DFT results

Within HSE06 ΔSCF on r²SCAN+rVV10 geometries, an N atom (in a molecule with no bond to the surface; bonded to 2 C and Zr; accepting an H bond from N; one of 3 alike) of intact adsorbed ZrCp(NMe2)3 on β-Si3N4(0001) with 6.0 NH2 and 6.0 NH per nm² (coverage 0.67 per nm²) (remark: its lab check passed, but had no case like this) is found to have a N 1s core-level binding energy (CLBE, from the surface's pre-adsorption vacuum level, aligned to one measured peak) of 402.27 eV and a ΔBE(N 1s) vs. the substrate peak of 1.83 eV.